Simulation summary

Li2CdSnBr6 (R3) by DFT-PBEsol → static dielectric constant ε0 15.3
TaGeSi (Cmmm) by HISS+SOC → average volume per atom 15.1 Å³ per atom
Mo3S3Se2Te (P3m1) by rVV10 → heat of formation -0.47 eV/atom
AuGaSe2 (I-42m) by rVV10 → average volume per atom 27.5 Å³ per atom
ordered MgTe0.25S0.75 (Cm) by DFT-r2SCAN → me* 0.28 m₀
TiNb2N (P4/nmm), fixed HfNb2N cell by WC → near-Fermi-level density of states (DOS, window half-width ≈ 0.2 eV) 0.745 states/eV per atom
V3S4Se2 (P3m1) by SOGGA11 → near-Fermi-level density of states (DOS, window half-width ≈ 0.2 eV) 0.728 states/eV per atom, degree of spin polarisation around EF 8.11 %, largest local magnetic moment (spin contribution) 0.503 μB
InPS3 (Immm) by DFT-r2SCAN (remark: doubtful) → hole effective mass (harmonic mean over directions) 0.882 m₀
Ag3NbSeTe3 (R3m), fixed K3NbSeTe3 cell by DFT-r2SCAN → calculated band-gap energy 1.24 eV
CaCuZn2 (R3m) by r2SCAN+SOC → calculated band-gap energy 0.00 eV
GeSi5C6 (P3m1) by r2SCAN+D3(BJ) → calculated minimum direct band gap 3.507 eV
Cs2Mg2SbBi (P4mm) by DFT-HSE06 → average volume per atom 37.8 Å³ per atom
ordered Zn0.8Hg0.2Te (R3m) by MACE-MPA-0 (machine-learned potential) → G_VRH 18.47 GPa, modulus of elasticity (Hill average) 48.44 GPa, C11 71.71 GPa, C12 30.55 GPa, C13 25.09 GPa, C33 80.17 GPa
SrYZn4 (Immm) by DFT-r2SCAN → mass density 5.475 g/cm^3, average nearest-neighbor distance 2.755 Å, unit-cell parameter a 4.389 Å, b-axis length 7.769 Å, unit-cell edge length c 7.793 Å, average distance from the Sr site to its 12 nearest neighbors 3.250 Å
zinc-blende SiGe (F-43m) by PET-OMAD-S (machine-learned potential) → average volume per atom 21.2 Å³ per atom
YCo2BSi (I4mm), fixed ScCo2BSi cell by DFT-PBEsol → phonon-limited basal-plane resistivity at 300 K 12.21 μΩ cm, phonon-limited resistivity along the c axis at 300 K 5.216 μΩ cm, electron-phonon coupling parameter 0.201, electron mean free path at 300 K 13.87 nm